First-principles data

CH2C(C)C(C)CHO/Ru(0001); rev-vdW-DF2; net atoms-in-molecules (AIM) charge of the adsorbate: -1.46 e; ΔΦ (after minus before adsorption) at one adsorbate per 1.02 nm²: -0.30 eV; largest harmonic frequency of the adsorbed species: 3135 cm-1
MoO2Br2* on Zn-precovered Mo(110), 14.3 Zn nm⁻², 1.12 nm² of surface per periodic cell; rev-vdW-DF2; net atoms-in-molecules (AIM) charge of the adsorbate: -0.94 e; change in surface work function after adsorption: 0.48 eV; largest harmonic frequency of the adsorbed species: 962 cm-1